Calculated properties

With r2SCAN shifted to the HSE06 gap, we obtain for MgCdO2 [Cm] a calculated onset–gap separation (E$_{onset}$ − E$_{gap}$) of 0.04 eV, an E$_{onset}$ (direct absorption, α = 10/μm) of 3.26 eV, a coefficient of direct absorption for 589 nm light of 0.00 per μm and a maximum theoretical PV efficiency for a 0.5-micrometer-thick absorber (direct absorption only) of 12.6 %.
With r2SCAN+rVV10 shifted to the HSE06 gap, we obtain for In$_2$MgSe$_4$ [P$\bar{1}$] a calculated onset–gap separation (E$_{onset}$ − E$_{gap}$) of 0.23 eV, an E$_{onset}$ (direct absorption, α = 10/μm) of 3.05 eV, a coefficient of direct absorption for 589 nm light of 1.6 per μm and a maximum theoretical PV efficiency for a 0.5-micrometer-thick absorber (direct absorption only) of 18.6 %.
Calculations on IrSr$_2$BaO$_6$ [P2$_1$/c] with r2SCAN shifted to the HSE06 gap yield a calculated onset–gap separation (E$_{onset}$ − E$_{gap}$) of 0.10 eV, an E$_{onset}$ (direct absorption, α = 10/μm) of 2.46 eV, a coefficient of direct absorption for 589 nm light of 0.00 per μm and a maximum theoretical PV efficiency for a 0.5-micrometer-thick absorber (direct absorption only) of 15.0 %.
Calculations on Bi$_2$Ba$_6$SbN [P2$_1$/c] with r2SCAN+rVV10 shifted to the HSE06 gap yield a calculated onset–gap separation (E$_{onset}$ − E$_{gap}$) of 0.24 eV, an E$_{onset}$ (direct absorption, α = 10/μm) of 1.77 eV, a coefficient of direct absorption for 589 nm light of 24 per μm and a maximum theoretical PV efficiency for a 0.5-micrometer-thick absorber (direct absorption only) of 25.0 %.